Simulation summary

La3 Sc2 Zn3 in Immm by r²SCAN → worst-axis ρ_0λ 59.1 ×10⁻¹⁶ Ω m²
N6 P1 Zr3 in Cmc21 by r²SCAN → worst-axis ρ_0λ 494 ×10⁻¹⁶ Ω m²
Al2 In3 Sr3 in C2/m by r²SCAN → worst-axis ρ_0λ 29.6 ×10⁻¹⁶ Ω m²
Al1 Ca1 N1 Y2 in P4/mmm by r²SCAN → worst-axis ρ_0λ 293 ×10⁻¹⁶ Ω m²
Ag4 Ba2 Ga3 Zn1 in P-4m2 by r²SCAN → worst-axis ρ_0λ 21.9 ×10⁻¹⁶ Ω m²
Al1 C1 Hf1 Ta1 in P-6m2 by r²SCAN → worst-axis ρ_0λ 21.2 ×10⁻¹⁶ Ω m²
SrCaRu2Si4 in Pm by r²SCAN → worst-axis ρ_0λ 32.3 ×10⁻¹⁶ Ω m²
Al3 Pt1 in P21/m by r²SCAN → worst-axis ρ_0λ 20.3 ×10⁻¹⁶ Ω m²
As1 N1 Zr2 in P63/mmc by r²SCAN → worst-axis ρ_0λ 42.7 ×10⁻¹⁶ Ω m²
Al2 Mg1 Pt2 Sr1 in P-3m1 by r²SCAN → worst-axis ρ_0λ 36.3 ×10⁻¹⁶ Ω m²
Al1 Au1 Ca1 Ga1 in C2/m by r²SCAN → worst-axis ρ_0λ 24.1 ×10⁻¹⁶ Ω m²
Co2 Sn1 U2 in P4/mbm by r²SCAN → worst-axis ρ_0λ 17.9 ×10⁻¹⁶ Ω m², transport spin polarization -44 %
LaMn2Al2C in P4/mmm by r²SCAN → worst-axis ρ_0λ 29.0 ×10⁻¹⁶ Ω m²
Ba2 In3 Sn4 Zn1 in P-4m2 by r²SCAN → worst-axis ρ_0λ 186 ×10⁻¹⁶ Ω m²
Al5 Au1 La1 Ni1 in Imm2 by r²SCAN → worst-axis ρ_0λ 19.6 ×10⁻¹⁶ Ω m²
Y2AgS in Cmcm by r²SCAN → worst-axis ρ_0λ 51.7 ×10⁻¹⁶ Ω m²
MgAg4Ga4 in C2/m by r²SCAN → worst-axis ρ_0λ 12.0 ×10⁻¹⁶ Ω m²
In1 Pd6 Sc1 in P4/mmm by r²SCAN → worst-axis ρ_0λ 15.6 ×10⁻¹⁶ Ω m²
Mg2 Pd9 Ti1 in P4/mmm by r²SCAN → worst-axis ρ_0λ 16.4 ×10⁻¹⁶ Ω m²
Ca1 Cu3 Ga5 in Cmcm by r²SCAN → worst-axis ρ_0λ 21.2 ×10⁻¹⁶ Ω m²
Au1 Mn1 Pt1 Zn1 in I-4m2 by r²SCAN → worst-axis ρ_0λ 36.4 ×10⁻¹⁶ Ω m²
Ga1 Rh6 Zn5 in Cmmm by r²SCAN → worst-axis ρ_0λ 9.19 ×10⁻¹⁶ Ω m²
Fe2Pd5Pt5 in C2/m by r²SCAN → worst-axis ρ_0λ 14.3 ×10⁻¹⁶ Ω m², transport spin polarization 52 %
TaSe3 in P21/m by r2SCAN+rVV10 → worst-axis ρ_0λ 514 ×10⁻¹⁶ Ω m²